DFT results

Task: estimate the r2SCAN result for a Zn atom (bonded to 5 O; 3.48 Å from the defect) at an O vacancy (charge 0; the missing O was bonded to 2 Ga and 1 Zn; nearest metals Ga at 2.3 Å, Zn at 2.7 Å, Ga at 3.1 Å, Ga at 3.2 Å and Zn at 3.5 Å) in amorphous InGaZnO4 (remark: not checked against measurements; a learned potential made the glass; includes a lasting rearrangement of the glass; with the core hole its sign may differ).
Answer: Zn 1s XPS binding energy shift (initial-state approximation) referenced to the mean of all Zn sites in the defect-free film -0.11 eV and initial-state contribution to the Zn 1s binding energy shift, referenced to the same atom with no defect present -0.12 eV